First-principles data

Formula  Space group  Case  Method  Remark  Result
gas-phase abstraction from GaF3 by atomic hydrogen to form GaF2 and HF  -  -  ωB97M-V//ωB97X-D3(BJ)  -  κ_Eck at 100 °C for the highest-lying TS 1.6; κ_Eck at 200 °C for the highest-lying TS 1.3; κ_Eck at 300 °C for the highest-lying TS 1.2; κ_Eck at 400 °C for the highest-lying TS 1.2
ordered In0.125Al0.875N  Cm  Ca-for-Al substitution (CaAl), chemically ordered alloy, 2a site, 4 N neighbors, mean bond length 1.91 Å  DD-RSH-CAM  this method missed its lab check  (-/0) thermodynamic transition level above the valence band edge 1.45 eV; (-/0) thermodynamic transition level below the conduction band edge 3.78 eV
Cu diffusion along the (21-31) twin boundary in hcp Ru  -  -  r²SCAN  this method missed its lab check  relative energy of substitutional Cu, referenced to the most stable Cu state there 0.00 eV; ΔE(Cu_Ru–V_Ru) vs. the lowest-energy Cu configuration there 1.39 eV; interstitial or interstitialcy Cu defect energy, with the most stable Cu state there as zero 1.20 eV
amorphous indium gallium zinc oxide (In:Ga:Zn = 5:1:6 in atomic ratio) with interstitial hydrogen  -  mean value over the sites  HSE06 + transition-state theory with r²SCAN prefactors  a learned potential made the glass; not checked against measurements  lg(k/s⁻¹) of the lowest-barrier H⁺ hop to a different O at 100 °C, charge state +1 6.0; lg(k/s⁻¹) of the lowest-barrier H⁺ hop to a different O at 250 °C, charge state +1 8.0; lg(k/s⁻¹) of the lowest-barrier H⁺ hop to a different O at 400 °C, charge state +1 9.0
Al(N(CH3)2)(Me-amd) adsorbed on Al/Co-terminated CoAl(110)  -  Me-amd: N,N'-dimethylacetamidinate  optB88-vdW//rev-vdW-DF2  the same calculation in rev-vdW-DF2 missed its lab check  formation energy taking Al(s), CH4(g), NH3(g) and H2(g) as the reference states 2.25 eV
the reaction CH3NH2* → CH2NH2* + H* on Ir(111)  -  -  harmonic transition-state theory on rev-vdW-DF2  this method missed its lab check on barriers  log10(k1/s⁻¹), forward step, T = 200 °C 4.4; log10(k1/s⁻¹), forward step, T = 300 °C 5.8; log10(k1/s⁻¹), forward step, T = 400 °C 6.8; log10 of the reverse rate constant in s⁻¹ at 300 °C, per site at unit coverages 4.0; log10 of the probability of reaction per surface impingement from the gas at 300 °C 0.0
vacant N site near the boundary between Al2O3 and Al0.25Ga0.75N(0001)  -  1.5 Å inside Al0.25Ga0.75N from interface 1, where its Ga face (0001) meets Al2O3, site with bonds to 1 Al and 3 Ga  r²SCAN  one site in one model; the same calculation in HSE06 missed its lab check  effective Hubbard correlation energy U of the defect at charge -1 0.84 eV; effective Hubbard correlation energy U of the defect at charge -2 0.10 eV
bare (111)-oriented rhodium surface  -  ordered monolayer of the phosphonic acid C12H27O3P (R-PO(OH)2 → RPO3H* + ½ H2, R = dodecyl), packing density 4.6 molecules/nm², 2 per supercell  optB88-vdW on rev-vdW-DF2 geometries  this kind of calculation missed its lab check; such changes were mostly too negative; noisy by about 0.05 eV  overlayer-induced change in work function ΔW -1.79 eV
OH-terminated amorphous SiO2 (4.1 OH nm⁻²)  -  tetrakis(ethylmethylamido)hafnium adsorbed on a full inhibitor layer of (dimethylamino)trimethylsilane (bound by SiMe3(NMe2) + H* → SiC3H9* + C2H7N; 2.8 per nm²), less one molecule per cell,, 1.45 nm² supercell, gas pressure 10 Pa  transition-state theory on optB88-vdW//r²SCAN+rVV10  not checked against measurements; one patch of a glass that a learned potential made; the slab has a lower form; with estimated vibrations  log10 of the equilibrium fractional coverage by the intact molecule at 250 °C, ignoring reactions -6.0
MoFCl⁻ formation by electron attachment to gas-phase MoF2Cl with loss of a neutral fluorine atom  -  -  B2GP-PLYP-D3(BJ)//ωB97X-D3(BJ)  not checked against measurements  thermochemical reaction threshold ΔE(0 K) 3.44 eV
gaseous Rh(hfac)  -  name: (hexafluoroacetylacetonato)rhodium  ωB97M-V//ωB97X-D3(BJ)  a ground state's spin is unsure; spin-contaminated  energy of the optimised anion relative to the vertically formed anion -0.09 eV
B-precovered Mo(110) (23.2 B per nm²) with adsorbed BF  -  A = 1.12 nm²  r²SCAN+rVV10//rev-vdW-DF2  the same calculation in rev-vdW-DF2 missed its lab check on clean surfaces  reaction energy to form it from the gases BH3, HF and H2 -3.10 eV; ΔΔE_ads vs. clean surface (positive = weaker binding) -0.36 eV
Fe interstitial inside the layer of free-standing monolayer 2H-MoTe2  -  -  HSE  such sites, shapes and spins missed their lab check  μ_spin, net, at charge 0 2 μ_B; nearest-neighbor Fe–Mo distance in charge state 0 2.38 Å; Bader net charge on iron in charge state 0 0.20 e; nearest-neighbor Fe–Mo distance in charge state -1 2.41 Å; Bader net charge on iron in charge state -1 0.24 e; nearest-neighbor Fe–Mo distance in charge state -2 2.60 Å
hafnium nitride  Fm-3m  shear plane (001), shear direction [110], remaining stresses zero  r²SCAN  -  shear modulus G at small strain 133 GPa
Si–H bond oxidation by peracetic acid (PAA) in water for the Si(GeH3)2(SiH3)-H cluster model of SiGe  -  oxidation by a one-step mechanism, 1 mol dm⁻³ etchant, 3 explicit water molecules added  r²SCAN-D4/SMD//B3LYP-D4  this method missed its lab check; the change with temperature is unreliable; B3LYP-D4 and ωB97M-V disagree, so the saddle may be misplaced  log10 of the Eyring rate constant per bond (s⁻¹) at 80 °C and 1 M etchant 0.5
an isolated pair of neutral Al and Zn atoms  -  lowest electronic state found, relative to the separate atoms  scalar-relativistic r²SCAN  not checked against measurements  pair potential V(r) at r = 0.5 Å 768.6 eV; pair potential V(r) at r = 0.6 Å 449.0 eV; pair potential V(r) at r = 0.7 Å 269.2 eV; pair potential V(r) at r = 0.8 Å 158.1 eV; pair potential V(r) at r = 0.9 Å 94.97 eV; pair potential V(r) at r = 1 Å 59.30 eV
scission of surface-bound Ti(NH3)F into surface-bound TiF and NH3 on the N/Ti termination of TiN(100)  -  -  rev-vdW-DF2  this method missed its lab check  activation energy (Ea) relative to the adsorbed reactant state 0.58 eV
electron-impact fragmentation of C2F3Br gas into a rearranged CFBrCF⁺ cation and the atomic anion F⁻  -  parent molecule: bromotrifluoroethylene  PBE0-D3(BJ)//ωB97X-D3(BJ)  not checked against measurements; a ground state's spin is unsure  thermochemical reaction threshold ΔE(0 K) 11.55 eV
Σ53 (6-41)[11-2] symmetric tilt grain boundary in bcc Ta  -  -  r²SCAN  not checked against measurements  work of separation of the perfect crystal along the grain boundary planes 5.57 J m⁻²
clean (111)-oriented copper surface  -  one impact of a neutral 25 eV F atom, at normal incidence, aiming point 0.1 Å from the highest Cu atom, line of incidence 0.10 Å from surface Cu and 1.36 Å from Cu at a depth of 2.1 Å, substrate at 0 K  r²SCAN molecular dynamics  not checked against measurements; the pseudopotentials make the closest collision's repulsion too low; one trajectory, not a mean  F kinetic energy after reflection 6.50 eV; ratio of outgoing to incoming kinetic energy for scattered fluorine 26.0 %; polar exit angle θf of scattered F, measured from the normal 21 °; lab-frame scattering angle of reflected F w.r.t. its incident direction 159 °
dissociative (e,2e) reaction of gas-phase CFClBr leading to neutral CFBr and the Cl⁺ ion  -  -  ωB97M-V//ωB97X-D3(BJ)  not checked against measurements  thermochemical reaction threshold ΔE(0 K) 15.54 eV
reaction GaCl(OH2)(g) + e⁻ → Ga(OH2)⁻(g, weakly bound fragment complex) + Cl(g)  -  -  CCSD(T)//ωB97X-D3(BJ)  not checked against measurements  thermochemical reaction threshold ΔE(0 K) 4.37 eV
tetragonal (P42/nmc) HfO2 with N on 3.12% of the anion sites and compensating vacancies on 1.56% of the O sites  -  clamped to the polar phase's (111) plane at 0% biaxial strain, in its own lowest orientation, Hf32O61N2 cell  r²SCAN  the same calculation in r2SCAN+rVV10 missed its lab check; the tetragonal cell is distorted, and is tetragonal only on average  mean static dielectric constant at fixed strain 37.9; out-of-plane static permittivity at fixed strain, fourfold axis about 55° from the film normal 34.4; ε_min^S (static, smallest principal value) 19.8; intermediate principal clamped static permittivity ε^S 40.7; largest principal static εr at constant strain 53.1
unimolecular decomposition of TiCl4(PH3)(g) to TiCl3(PH3)(g) and Cl(g)  -  -  PBE0-D3(BJ)//ωB97X-D3(BJ)  not checked against measurements  0 K bond dissociation energy 3.27 eV